Calculated properties

Lu3Sb2S in P-3m1, no. 164 | DFT (r2SCAN) | phonon resistivity ρ_ph perpendicular to c at T = 300 K 32.67 micro-ohm cm | 300 K lattice-scattering resistivity along c 67.87 micro-ohm cm | electron-phonon mass enhancement parameter λ 0.355 | mean free path l_e of conduction electrons at 300 K 7.264 nm
AuCu5Sn2 in I4/mmm | DFT (r2SCAN) | phonon resistivity ρ_ph perpendicular to c at T = 300 K 9.079 micro-ohm cm | 300 K lattice-scattering resistivity along c 9.596 micro-ohm cm | electron-phonon mass enhancement parameter λ 0.438 | mean free path l_e of conduction electrons at 300 K 10.05 nm
Pd5Ag in P4/mmm, no. 123 | DFT (PBEsol) | phonon resistivity ρ_ph perpendicular to c at T = 300 K 11.18 micro-ohm cm | 300 K lattice-scattering resistivity along c 15.16 micro-ohm cm | electron-phonon mass enhancement parameter λ 0.292 | mean free path l_e of conduction electrons at 300 K 9.049 nm
body-centered cubic W, uniaxially strained by +1% along [111] | DFT (r2SCAN) | phonon resistivity ρ_ph perpendicular to c at T = 300 K 5.056 micro-ohm cm | 300 K lattice-scattering resistivity along c 5.149 micro-ohm cm | electron-phonon mass enhancement parameter λ 0.256 | mean free path l_e of conduction electrons at 300 K 19.32 nm; vs observed: unstrained W (Im-3m): electron–phonon coupling constant 0.28 (empirical, from tunnelling, Tc and specific heat); unstrained W (body-centered cubic, Im-3m): resistivity 5.5 μΩ cm
Ti2TaMo3 in P3m1, no. 156 | DFT (r2SCAN) | phonon resistivity ρ_ph perpendicular to c at T = 300 K 25.14 micro-ohm cm | 300 K lattice-scattering resistivity along c 21.31 micro-ohm cm | electron-phonon mass enhancement parameter λ 0.508 | mean free path l_e of conduction electrons at 300 K 4.076 nm
Ta2Ru in P4/mmm, no. 123 | DFT (r2SCAN) | phonon resistivity ρ_ph perpendicular to c at T = 300 K 41.53 micro-ohm cm | 300 K lattice-scattering resistivity along c 89.77 micro-ohm cm | electron-phonon mass enhancement parameter λ 0.704 | mean free path l_e of conduction electrons at 300 K 3.418 nm
L10 AgPd, superlattice with a 1 + 1 repeat | DFT (PBEsol) | phonon resistivity ρ_ph perpendicular to c at T = 300 K 2.167 micro-ohm cm | 300 K lattice-scattering resistivity along c 2.204 micro-ohm cm | electron-phonon mass enhancement parameter λ 0.109 | mean free path l_e of conduction electrons at 300 K 47.57 nm
MgTaAu2 in P4/mmm, no. 123, lattice fixed to that of MgTaIr2 | DFT (r2SCAN) | phonon resistivity ρ_ph perpendicular to c at T = 300 K 12.77 micro-ohm cm | 300 K lattice-scattering resistivity along c 18.61 micro-ohm cm | electron-phonon mass enhancement parameter λ 0.555 | mean free path l_e of conduction electrons at 300 K 6.787 nm